fcc Ir Σ11 (113)[1-10] symmetric tilt grain boundary containing Ti solute, Ir substitutional site, 1.3 Å off the boundary plane, 1 solute/0.86 nm² by r²SCAN (remark: this method missed its lab check) => energy of the segregated solute minus that of the solute on a substitutional site in bulk Ir 0.01 eV